Relaxed structures from a DFT study of interstitial C near the interface of SiO2 on Si3N4

They can include metastable forms and reference structures, such as a clean host or a free molecule. Learned potentials proposed many of the starting structures, and made any amorphous part.

A periodic cell (CH11N81O75Si97, charge +3, net moment 1 μB), relaxed in r2SCAN:
265
Lattice="11.3 0 0 0 11.3 0 0.0291 0.0511 25.4063" pbc="T T T"
O 8.631 6.194 0.112
O 6.051 10.09 0.063
Si 6.796 8.651 0.167
N 10.527 8.102 0.257
Si 3.186 9.696 0.319
O 10.538 10.746 0.265
N 1.292 6.375 0.483
Si 9.635 2.298 0.687
O 5.018 5.835 0.728
N 4.067 8.258 0.892
N 1.633 9.246 0.908
O 11.079 3.008 1.003
Si 6.177 4.715 0.995
Si 1.149 2.055 1.071
C 0.013 5.821 1.096
Si 9.72 6.854 1.06
N 3.722 11.129 1.107
N 8.295 3.13 1.289
Si 3.556 3.824 1.286
Si 5.461 10.91 1.28
N 6.304 0.982 1.631
N 5.144 3.42 1.612
O 2.536 2.629 1.69
N 9.287 0.916 1.835
N 6.603 7.974 1.772
Si 10.639 11.178 1.865
Si 7.789 1.603 2.074
N 0.713 0.899 2.224
N 0.339 5.296 2.204
Si 1.908 6.245 2.181
N 3.017 5.007 2.399
N 7.102 5.265 2.377
Si 5.018 8.409 2.387
Si 1.281 9.236 2.611
Si 5.54 2.124 2.71
N 9.154 7.068 2.738
Si 8.047 3.9 2.817
N 10.954 9.792 2.818
N 5.176 10.043 2.804
Si 7.36 6.909 2.884
H 10.222 9.099 2.922
Si 3.735 11.019 2.896
N 1.502 7.589 3.155
N 7.082 2.549 3.409
H 3.921 6.624 3.425
N 2.373 10.188 3.533
N 4.307 1.269 3.618
N 9.53 3.811 3.748
Si 11.051 4.513 3.654
N 4.407 7.467 3.703
N 0.983 3.374 3.806
Si 0.768 1.645 3.862
Si 2.491 4.2 3.862
H 9.77 1.824 4.067
Si 9.651 6.725 4.412
N 10.512 1.264 4.456
N 6.847 7.389 4.54
N 11.164 6.009 4.599
N 2.404 5.631 4.741
Si 1.364 6.91 4.799
N 2.006 1.112 4.947
N 3.513 3.51 5.029
N 8.44 5.558 5.005
Si 3.574 1.838 5.133
Si 1.921 10.692 5.14
H 7.459 2.418 5.198
Si 5.279 7.194 5.16
Si 9.015 4.036 5.476
N 0.351 10.367 5.674
Si 10.306 0.28 5.778
N 9.302 7.775 5.755
Si 7.822 6.845 5.875
N 8.093 2.696 5.957
Si 3.333 4.978 5.987
N 4.895 5.665 6.013
N 3.116 10.109 6.247
N 1.874 7.674 6.262
N 8.941 10.657 6.258
H 5.593 10.601 6.432
H 10.587 5.284 6.552
N 5.082 8.225 6.586
N 4.231 1.492 6.69
N 10.068 4.436 6.727
Si 3.369 8.51 6.833
Si 9.33 9.057 6.854
Si 4.331 11.094 6.987
N 10.761 0.824 7.304
N 2.321 5.158 7.392
Si 5.839 5.24 7.427
N 7.056 6.523 7.356
Si 0.373 10.61 7.389
Si 7.497 2.456 7.553
N 6.088 3.515 7.633
N 7.745 9.119 7.723
Si 1.848 6.762 7.793
Si 8.022 10.865 7.755
N 6.834 0.834 7.916
Si 6.402 8.089 7.896
N 10.776 9.245 7.936
N 1.652 0.18 8.148
Si 4.7 2.526 8.1
N 0.587 3.155 8.22
Si 10.249 3.794 8.277
Si 0.552 1.483 8.401
N 3.197 7.68 8.366
N 8.956 2.677 8.498
Si 1.968 4.035 8.642
N 4.248 10.809 8.706
N 4.951 5.528 8.838
N 3.28 3.058 8.876
N 0.585 6.912 8.95
N 8.918 11.136 9.193
Si 5.699 0.345 9.252
Si 0.235 8.569 9.304
Si 2.627 10.954 9.442
Si 4.355 6.984 9.48
N 5.676 8.109 9.48
Si 9.431 1.444 9.604
N 10.225 4.826 9.636
H 5.283 4.935 9.592
N 5.125 1.838 9.705
N 1.718 9.503 9.85
N 11.12 1.266 9.961
N 1.722 4.803 10.171
H 9.401 4.755 10.218
Si 0.255 5.706 10.24
N 6.511 10.612 10.284
Si 3.595 2.277 10.433
N 2.44 0.971 10.664
Si 8.088 11.149 10.696
N 10.926 8.663 10.9
Si 5.9 9.121 10.867
N 8.456 1.555 10.983
N 3.887 6.469 11.046
H 8.802 7.045 11.06
Si 0.664 0.858 11.384
Si 2.943 4.995 11.369
Si 1.202 9.185 11.478
N 3.694 3.46 11.712
Si 9.967 7.534 11.806
N 11.179 6.255 11.853
O 7.071 8.729 11.947
N 4.481 9.169 11.896
N 8.735 10.737 12.246
Si 3.79 7.628 12.33
N 0.977 10.663 12.259
N 2.058 7.987 12.39
Si 9.102 1.159 12.507
N 10.805 1.59 12.586
O 2.239 5.392 12.786
O 5.615 4.747 12.938
Si 1.171 6.598 12.957
Si 7.453 9.935 13.024
N 6.108 11.066 13.015
Si 4.551 3.536 13.272
Si 4.625 10.257 13.305
N 9.623 8.157 13.355
O 3.277 11.146 13.497
O 5.432 2.239 13.581
H 10.228 8.939 13.591
O 8.063 1.627 13.68
N 4.662 7.058 13.761
Si 1.722 10.754 13.805
Si 6.019 5.959 13.936
O 7.464 6.752 13.911
Si 6.525 1.145 13.96
Si 0.132 1.9 14.132
O 1.228 3.076 14.154
O 0.852 6.88 14.523
O 0.909 0.557 14.616
O 3.62 3.743 14.621
Si 8.41 7.942 14.555
O 1.556 9.414 14.655
N 7.563 9.445 14.667
N 4.848 9.556 14.884
O 10.267 2.226 15.176
O 6.181 5.163 15.347
Si 4.52 7.929 15.256
Si 2.252 3.3 15.41
O 6.391 0.534 15.469
Si 1.541 8.024 15.47
Si 6.277 10.2 15.65
O 3.058 7.632 15.857
O 9.103 7.794 15.998
O 2.398 1.884 16.241
O 5.665 7.435 16.316
O 1.524 4.386 16.422
Si 6.328 5.992 16.729
Si 10.207 2.036 16.778
O 10.499 5.809 16.793
O 0.787 8.26 16.864
O 8.69 1.649 17.104
O 0.028 0.976 17.239
Si 9.299 6.786 17.246
O 7.824 6.093 17.345
O 6.105 9.983 17.254
Si 1.635 0.925 17.364
Si 0.211 4.687 17.369
O 10.585 3.389 17.542
O 1.921 10.604 17.47
O 5.422 5.216 17.778
Si 1.136 9.302 18.07
O 4.595 2.864 18.374
Si 7.909 1.864 18.493
O 7.196 3.316 18.585
Si 5.779 10.83 18.605
O 4.325 0.225 18.741
O 6.798 0.75 18.672
O 2.185 1.61 18.733
Si 5.722 3.969 18.742
O 9.674 7.488 18.676
O 10.992 9.754 18.661
O 0.596 5.145 18.862
Si 3.753 1.696 19.12
O 1.963 8.46 19.213
Si 9.936 8.863 19.508
O 9.001 1.586 19.648
O 8.496 9.54 19.762
O 5.971 9.914 19.935
O 3.66 6.541 20.105
O 5.627 4.654 20.208
Si 2.372 7.482 20.444
Si 0.656 4.995 20.46
O 3.846 2.154 20.675
O 1.723 3.813 20.744
Si 7.318 9.879 20.829
Si 4.664 5.652 21.027
O 1.19 6.463 20.95
O 10.613 8.828 21.009
Si 8.94 1.049 21.163
O 10.564 4.559 21.236
O 10.285 0.19 21.464
Si 3.04 3.274 21.501
O 7.688 11.341 21.47
O 2.81 8.415 21.725
O 5.481 6.683 21.947
O 8.866 2.442 22.008
O 3.839 4.613 21.98
O 7.154 8.765 22.01
Si 10.828 10.085 22.027
Si 9.964 3.57 22.395
O 1.1 10.3 22.398
O 2.591 2.509 22.839
Si 6.626 7.437 22.768
Si 2.146 9.2 22.947
O 11.178 2.656 22.959
O 7.844 6.384 23.011
O 10.012 9.695 23.38
Si 1.285 2.898 23.652
O 9.316 4.396 23.66
O 1.237 4.604 23.802
O 1.218 8.142 23.808
O 3.181 9.771 24.086
Si 8.156 5.364 24.221
O 3.398 6.625 24.214
N 6.032 7.75 24.369
Si 2.337 5.464 24.58
H 9.571 1.887 24.717
O 1.417 1.883 24.915
O 6.865 4.63 24.897
Si 9.833 9.549 24.95
O 3.214 4.272 25.194
Si 4.655 7.129 25.168
O 8.32 9.172 25.291
Si 0.896 8.126 25.365

A periodic cell (CH11N81O75Si97, charge +2), relaxed in r2SCAN:
265
Lattice="11.3 0 0 0 11.3 0 0.0291 0.0511 25.4063" pbc="T T T"
O 8.374 9.031 0.001
O 6.132 10.199 0.069
Si 6.832 8.711 0.211
N 1.785 6.483 0.323
Si 3.125 9.677 0.272
O 10.551 10.635 0.253
O 8.995 5.879 0.362
N 10.661 7.892 0.372
Si 9.586 2.278 0.7
C 11.256 4.402 0.792
O 5.001 5.972 0.801
N 4.151 8.387 0.784
N 1.612 9.245 0.867
Si 2.072 1.274 1.011
Si 6.156 4.853 1.075
N 3.479 11.275 1.075
Si 5.407 11.014 1.216
N 8.221 3.093 1.265
O 10.8 3.307 1.283
Si 3.548 3.859 1.333
Si 9.933 6.704 1.362
N 6.209 1.089 1.588
N 9.281 0.906 1.783
O 2.845 2.458 1.763
N 5.149 3.584 1.758
N 6.615 8.032 1.81
Si 10.672 11.173 1.808
N 11.199 5.394 1.912
Si 1.609 6.175 1.949
N 0.781 0.904 2.094
Si 7.748 1.597 2.065
N 2.691 4.933 2.319
Si 5 8.423 2.332
N 7.144 5.327 2.419
Si 1.261 9.186 2.573
N 5.091 10.102 2.651
Si 5.513 2.199 2.757
Si 8.017 3.903 2.809
N 10.965 9.814 2.802
Si 7.386 6.976 2.943
N 9.168 7.149 2.866
H 10.213 9.158 2.982
Si 3.722 11.03 3.008
N 1.425 7.524 3.051
N 7.08 2.534 3.419
Si 10.965 4.562 3.541
H 3.612 6.934 3.496
N 2.357 10.146 3.527
N 4.347 1.248 3.684
N 0.894 3.416 3.739
N 4.402 7.534 3.677
Si 0.751 1.682 3.757
N 9.466 3.828 3.756
Si 2.392 4.238 3.859
H 9.79 1.914 4.081
N 10.497 1.237 4.34
Si 9.652 6.739 4.517
N 11.157 5.993 4.564
N 6.83 7.433 4.56
N 2.432 5.677 4.71
Si 1.347 6.912 4.738
N 1.98 1.126 4.85
N 3.447 3.529 4.986
Si 3.525 1.869 5.147
N 8.425 5.587 5.066
Si 1.875 10.706 5.126
H 7.426 2.439 5.222
Si 5.249 7.238 5.161
Si 8.99 4.053 5.488
Si 10.286 0.321 5.74
N 0.31 10.4 5.653
N 9.289 7.794 5.821
Si 7.791 6.88 5.911
N 8.069 2.714 5.97
Si 3.321 5.005 5.967
N 4.882 5.68 5.992
N 1.84 7.706 6.199
N 3.079 10.145 6.224
N 8.918 10.699 6.246
H 5.546 10.694 6.388
H 10.735 5.144 6.469
N 5.065 8.293 6.546
N 4.165 1.54 6.699
N 10.107 4.386 6.693
Si 3.356 8.528 6.805
Si 9.3 9.105 6.882
Si 4.286 11.135 6.977
N 10.746 0.886 7.258
N 2.279 5.176 7.355
Si 5.801 5.278 7.426
N 7.011 6.566 7.376
Si 0.338 10.657 7.373
Si 7.464 2.489 7.568
N 6.06 3.55 7.637
N 7.701 9.169 7.715
Si 7.984 10.913 7.743
Si 1.817 6.797 7.75
N 6.789 0.874 7.907
Si 6.337 8.146 7.864
N 10.752 9.298 7.937
N 1.623 0.217 8.127
Si 4.673 2.564 8.109
N 0.574 3.18 8.24
Si 10.236 3.812 8.272
N 3.163 7.69 8.314
Si 0.525 1.514 8.396
N 8.925 2.716 8.508
Si 1.95 4.073 8.632
N 4.213 10.841 8.691
N 4.903 5.554 8.83
N 3.258 3.097 8.883
N 0.561 6.953 8.925
Si 5.661 0.371 9.244
N 8.882 11.178 9.178
Si 0.224 8.613 9.301
Si 4.298 7.021 9.448
Si 2.582 10.971 9.433
N 5.619 8.152 9.459
Si 9.4 1.474 9.607
N 10.208 4.864 9.613
H 5.259 4.984 9.591
N 5.093 1.863 9.709
N 1.681 9.549 9.853
N 11.088 1.283 9.956
N 1.705 4.846 10.156
H 9.375 4.817 10.183
Si 0.238 5.748 10.218
N 6.476 10.643 10.283
Si 3.559 2.3 10.429
N 2.406 0.995 10.656
Si 8.059 11.175 10.681
N 10.889 8.69 10.884
Si 5.867 9.143 10.854
N 8.43 1.58 10.989
N 3.86 6.499 11.03
H 8.786 7.048 11.042
Si 0.639 0.868 11.378
Si 2.922 5.025 11.358
Si 1.165 9.215 11.464
N 3.662 3.479 11.712
N 11.159 6.261 11.842
Si 9.958 7.547 11.773
O 7.047 8.744 11.925
N 4.461 9.186 11.903
N 8.711 10.755 12.232
Si 3.76 7.648 12.32
N 0.945 10.682 12.269
N 2.028 8.014 12.39
Si 9.08 1.172 12.505
N 10.782 1.607 12.592
O 2.223 5.416 12.78
O 5.599 4.749 12.923
Si 1.144 6.618 12.942
Si 7.442 9.938 13.01
N 6.093 11.068 13.027
Si 4.53 3.542 13.263
N 9.61 8.169 13.325
Si 4.609 10.258 13.316
H 10.19 8.976 13.537
O 3.259 11.141 13.512
O 5.412 2.245 13.584
O 8.046 1.636 13.688
N 4.649 7.063 13.748
Si 1.699 10.752 13.801
Si 6.004 5.968 13.912
O 7.454 6.754 13.892
Si 6.508 1.149 13.963
Si 0.118 1.896 14.136
O 1.21 3.077 14.184
O 0.829 6.881 14.519
Si 8.411 7.939 14.528
O 0.906 0.565 14.624
O 3.608 3.746 14.623
O 1.522 9.424 14.675
N 7.571 9.444 14.656
N 4.843 9.557 14.896
O 10.264 2.197 15.205
Si 4.514 7.928 15.245
O 6.177 5.163 15.322
Si 2.255 3.282 15.424
O 6.386 0.534 15.476
Si 1.529 8.019 15.461
Si 6.285 10.193 15.635
O 3.049 7.628 15.838
O 9.126 7.75 15.962
O 2.436 1.86 16.244
O 5.639 7.414 16.323
O 1.528 4.344 16.467
Si 6.321 5.975 16.71
Si 10.246 1.98 16.801
O 10.511 5.773 16.851
O 0.81 8.232 16.885
O 8.756 1.519 17.156
Si 9.299 6.768 17.231
O 6.164 9.96 17.246
O 0.09 0.944 17.258
O 7.819 6.087 17.329
Si 1.696 0.887 17.369
Si 0.215 4.64 17.417
O 1.982 10.563 17.486
O 10.58 3.343 17.571
O 5.449 5.154 17.758
Si 1.224 9.245 18.093
O 4.659 2.808 18.399
Si 7.964 1.798 18.523
O 7.264 3.259 18.532
Si 5.831 10.776 18.609
O 4.374 0.163 18.745
O 6.837 0.704 18.729
O 2.251 1.567 18.741
Si 5.795 3.918 18.721
O 9.656 7.496 18.654
O 11.104 9.699 18.74
O 0.616 5.062 18.919
Si 3.818 1.636 19.135
O 2.096 8.378 19.194
Si 9.975 8.835 19.516
O 9.031 1.561 19.714
O 8.569 9.591 19.759
O 6.025 9.843 19.933
O 5.768 4.604 20.185
O 3.852 6.534 20.227
Si 0.771 4.937 20.514
Si 2.515 7.441 20.462
O 3.926 2.058 20.699
O 1.859 3.767 20.774
Si 7.372 9.858 20.829
O 1.337 6.412 20.95
O 10.594 8.715 21.036
Si 4.855 5.577 21.087
Si 8.97 0.996 21.218
O 10.697 4.503 21.333
Si 3.161 3.198 21.541
O 7.674 11.329 21.496
O 10.249 0.063 21.553
O 2.891 8.441 21.713
O 4.027 4.501 21.992
O 5.799 6.506 22.009
O 7.273 8.726 21.998
O 9.012 2.367 22.091
Si 10.817 9.953 22.076
O 1.092 10.261 22.349
Si 10.081 3.521 22.49
Si 6.819 7.42 22.842
O 2.697 2.416 22.875
Si 2.159 9.198 22.91
O 11.304 2.676 23.141
O 8.116 6.533 23.284
O 10.088 9.473 23.451
Si 1.461 2.943 23.738
O 9.317 4.313 23.704
O 1.54 4.624 23.655
O 1.253 8.137 23.76
O 3.686 6.557 23.998
O 3.158 9.851 24.052
Si 8.322 5.372 24.393
N 6.123 7.824 24.379
Si 2.555 5.502 24.546
H 9.848 1.925 24.737
O 1.548 1.924 25.039
O 6.905 4.81 24.998
Si 9.931 9.339 25.033
Si 4.72 7.184 25.098
O 3.362 4.241 25.199
Si 1.021 7.974 25.334

A periodic cell (CH11N81O75Si97, charge +1, net moment 1 μB), relaxed in r2SCAN:
265
Lattice="11.3 0 0 0 11.3 0 0.0291 0.0511 25.4063" pbc="T T T"
O 6.129 10.199 0.074
Si 6.828 8.71 0.214
N 1.804 6.51 0.335
Si 3.123 9.681 0.284
O 10.538 10.626 0.264
O 8.937 5.923 0.362
N 10.657 7.881 0.375
Si 9.614 2.337 0.726
C 0.16 4.309 0.713
O 4.997 5.976 0.808
N 4.15 8.393 0.791
N 1.606 9.259 0.872
Si 2.058 1.271 1.025
Si 6.144 4.845 1.076
N 3.485 11.271 1.09
Si 5.409 11.013 1.225
N 8.204 3.109 1.266
O 10.895 3.165 1.282
Si 3.522 3.858 1.336
Si 9.954 6.654 1.361
N 6.208 1.09 1.587
N 9.28 0.917 1.797
O 2.833 2.455 1.775
N 5.131 3.578 1.751
N 6.614 8.035 1.812
Si 10.66 11.174 1.817
N 11.201 5.405 1.879
Si 1.572 6.138 1.945
N 0.802 0.855 2.121
Si 7.752 1.605 2.052
N 2.721 4.954 2.341
Si 5 8.424 2.335
N 7.122 5.326 2.428
Si 1.253 9.182 2.578
N 5.096 10.101 2.664
Si 5.511 2.201 2.751
Si 8.009 3.904 2.802
N 10.953 9.807 2.811
Si 7.39 6.973 2.935
N 9.161 7.135 2.866
N 1.427 7.523 3.049
H 10.21 9.131 2.952
Si 3.719 11.027 3.006
N 7.073 2.535 3.422
Si 10.973 4.555 3.456
H 3.612 6.932 3.483
N 2.361 10.134 3.538
N 4.344 1.246 3.687
Si 0.755 1.686 3.744
N 0.901 3.417 3.74
N 9.47 3.832 3.734
N 4.4 7.531 3.678
Si 2.391 4.244 3.86
H 9.787 1.896 4.054
N 10.504 1.247 4.349
N 11.155 5.974 4.549
Si 9.655 6.719 4.505
N 6.832 7.423 4.563
N 2.426 5.678 4.727
Si 1.335 6.907 4.721
N 1.978 1.127 4.859
N 3.446 3.53 4.995
Si 3.523 1.869 5.141
N 8.429 5.57 5.081
Si 1.876 10.708 5.121
H 7.43 2.443 5.206
Si 5.25 7.232 5.154
Si 9.015 4.036 5.46
Si 10.291 0.325 5.735
N 0.312 10.402 5.659
N 9.291 7.784 5.818
Si 7.796 6.868 5.907
N 8.074 2.709 5.96
Si 3.32 5.002 5.967
N 4.882 5.678 5.998
N 1.833 7.704 6.198
N 3.074 10.146 6.233
N 8.924 10.698 6.245
H 10.832 5.036 6.392
H 5.545 10.69 6.398
N 5.063 8.289 6.544
N 4.165 1.539 6.702
N 10.151 4.338 6.659
Si 3.35 8.524 6.794
Si 9.301 9.098 6.869
Si 4.282 11.134 6.977
N 10.744 0.884 7.265
N 2.282 5.176 7.365
Si 5.804 5.279 7.422
N 7.013 6.566 7.378
Si 0.338 10.656 7.371
Si 7.469 2.49 7.553
N 6.064 3.549 7.637
Si 1.817 6.798 7.741
N 7.702 9.17 7.714
Si 7.989 10.91 7.736
N 6.794 0.874 7.907
Si 6.335 8.146 7.853
N 10.75 9.298 7.939
N 1.623 0.214 8.134
Si 4.676 2.563 8.103
N 0.583 3.175 8.253
Si 10.246 3.809 8.251
N 3.162 7.691 8.312
Si 0.526 1.51 8.395
N 8.926 2.722 8.504
Si 1.956 4.073 8.634
N 4.215 10.844 8.696
N 4.908 5.554 8.832
N 3.265 3.1 8.887
N 0.568 6.956 8.93
Si 5.665 0.373 9.239
N 8.883 11.18 9.177
Si 0.226 8.614 9.297
Si 4.297 7.021 9.439
Si 2.586 10.971 9.432
N 5.619 8.153 9.455
Si 9.401 1.479 9.598
N 10.211 4.867 9.594
H 5.268 4.987 9.593
N 5.098 1.864 9.711
N 1.684 9.55 9.858
N 11.087 1.283 9.959
N 1.703 4.842 10.162
H 9.371 4.822 10.154
Si 0.238 5.748 10.21
N 6.477 10.646 10.286
Si 3.564 2.3 10.427
N 2.409 0.996 10.661
Si 8.06 11.179 10.676
Si 5.867 9.144 10.846
N 10.89 8.692 10.884
N 8.433 1.584 10.987
N 3.859 6.5 11.027
H 8.786 7.05 11.041
Si 0.642 0.87 11.374
Si 2.922 5.026 11.355
Si 1.165 9.217 11.463
N 3.662 3.48 11.715
N 11.159 6.26 11.839
Si 9.96 7.547 11.77
O 7.044 8.746 11.925
N 4.463 9.186 11.902
N 8.709 10.758 12.232
Si 3.759 7.649 12.314
N 0.943 10.683 12.271
N 2.028 8.017 12.393
Si 9.08 1.175 12.5
N 10.783 1.609 12.595
O 2.225 5.42 12.781
O 5.599 4.748 12.924
Si 1.144 6.619 12.939
Si 7.439 9.942 13.006
N 6.09 11.071 13.028
Si 4.526 3.544 13.263
N 9.61 8.17 13.323
Si 4.609 10.257 13.312
H 10.185 8.983 13.529
O 3.259 11.14 13.513
O 5.409 2.248 13.591
O 8.043 1.639 13.684
N 4.651 7.064 13.746
Si 1.698 10.753 13.8
Si 6.005 5.97 13.909
O 7.454 6.757 13.888
Si 6.507 1.151 13.962
Si 0.117 1.898 14.138
O 1.202 3.085 14.194
O 0.828 6.884 14.517
Si 8.411 7.943 14.525
O 0.912 0.57 14.624
O 3.604 3.749 14.626
O 1.519 9.428 14.677
N 7.569 9.446 14.655
N 4.843 9.557 14.895
O 10.259 2.19 15.205
Si 4.514 7.928 15.241
O 6.183 5.165 15.318
Si 2.251 3.288 15.431
O 6.386 0.536 15.475
Si 1.527 8.021 15.461
Si 6.282 10.195 15.636
O 3.048 7.628 15.833
O 9.12 7.75 15.961
O 2.433 1.867 16.251
O 5.636 7.411 16.323
O 1.528 4.353 16.474
Si 6.32 5.973 16.71
Si 10.245 1.982 16.803
O 10.507 5.777 16.851
O 0.813 8.234 16.886
O 8.754 1.526 17.158
Si 9.296 6.773 17.234
O 6.152 9.965 17.247
O 0.089 0.947 17.26
O 7.815 6.089 17.331
Si 1.696 0.89 17.378
Si 0.213 4.648 17.427
O 1.979 10.566 17.488
O 10.58 3.347 17.566
O 5.444 5.143 17.746
Si 1.222 9.246 18.1
O 4.654 2.812 18.425
Si 7.964 1.802 18.53
O 7.262 3.261 18.536
Si 5.826 10.782 18.615
O 6.834 0.708 18.72
O 2.247 1.569 18.748
Si 5.793 3.923 18.731
O 9.653 7.502 18.654
O 11.098 9.7 18.737
O 4.37 0.169 18.757
O 0.6 5.07 18.928
Si 3.81 1.64 19.162
O 2.095 8.384 19.198
Si 9.973 8.838 19.525
O 9.032 1.559 19.714
O 8.564 9.59 19.761
O 6.027 9.85 19.936
O 5.78 4.632 20.18
O 3.841 6.535 20.222
Si 0.769 4.941 20.528
Si 2.51 7.447 20.473
O 3.908 2.054 20.724
O 1.873 3.781 20.751
Si 7.372 9.864 20.839
O 1.326 6.423 20.947
O 10.595 8.717 21.038
Si 4.851 5.588 21.091
Si 8.981 1.001 21.226
O 10.701 4.5 21.341
O 10.253 0.055 21.545
O 7.677 11.339 21.493
Si 3.146 3.207 21.565
O 2.891 8.445 21.719
O 4.041 4.499 21.985
O 5.785 6.535 21.998
O 7.266 8.737 22.005
O 9.031 2.37 22.09
Si 10.821 9.95 22.089
O 1.098 10.259 22.343
Si 10.085 3.532 22.519
O 2.67 2.442 22.894
Si 6.805 7.43 22.853
Si 2.161 9.2 22.926
O 11.304 2.707 23.186
O 8.096 6.536 23.277
O 10.091 9.474 23.457
O 1.572 4.664 23.593
O 9.288 4.333 23.691
Si 1.456 2.987 23.8
O 1.248 8.147 23.768
O 3.68 6.556 24.004
O 3.16 9.855 24.06
Si 8.302 5.383 24.403
N 6.108 7.829 24.383
Si 2.535 5.509 24.566
H 9.729 1.935 24.756
O 1.577 1.875 25.027
O 6.881 4.81 24.99
Si 9.929 9.326 25.044
Si 4.707 7.183 25.108
O 3.352 4.239 25.196
Si 1.018 7.98 25.348
O 8.392 9.08 25.384
